Al₃AgPr (space group I4mm) by r2SCAN meta-GGA => density 5.32 g/cm³, energy above competing phases -21 meV/atom, states at Fermi level 0.25 per eV per atom
cubic perovskite MnSrO₃, transition: Néel by r2SCAN+U fit to orders, Monte Carlo => Néel temperature by the fit to orders 159 K; vs measured: Néel temperature 260 K (perovskite)
Hf2Nb2C3 (space group P4/mmm) by r2SCAN meta-GGA => magnetic moment 0.00 μB per atom
aluminum in copper at +1.5 GPa and 620 °C by VASP (PBE) (remark: positive pressure is hydrostatic tension) => exchange barrier 0.572 eV, solute's relaxation volume 3.19 Å³, activation energy of the solute's diffusion 1.76 eV, log10 of the solute's D in cm²/s -11.69
Si(111) surface with 2/3 ML of H and 1/3 ML of Br at a strain of −1% by DFT (PBEsol) (remark: counted from the hydrogen-terminated face) => added surface stress 0.0713 N/m
ThTeF₂ (space group Pmmn), (011) slab by DD-RSH-CAM, with the vacuum from r2SCAN+rVV10 => ionisation energy by DD-RSH-CAM 5.32 eV, electron affinity by DD-RSH-CAM 2.98 eV
Sr₄RbGe₅ (space group Cmcm) by DFT (PBE) => density 4.30 g/cm³, energy above competing phases 24 meV/atom, cohesive energy 3.10 eV/atom, states at Fermi level 0.35 per eV per atom
Al₁₇Ga₃₁N₄₈:C at a strain of −0.5% by HSE (32% exact exchange) with Kumagai-Oba charge correction => (+/−) depth 0.343 eV, correlation energy U 0.476 eV, optical ionisation energy 1.63 eV